Simulation summary

## K2Li2TiSe4 (C222)
DFT-r2SCAN results
maximum distance from K to its first-shell neighbors: 3.966 Å